Q: What does PBE give for the (110) surface of ThSi2-type BaGe2 (I41/amd) (8.4 Å film)?
A: The density of electronic states g(E) within roughly 0.2 eV on either side of the Fermi level is 0.397 states/eV per atom.

Task: estimate the r2SCAN result for Cu₃PdN (Pm3̄m).
Answer: density of electronic states g(E) within roughly 0.4 eV on either side of the Fermi level 0.118 states/eV per atom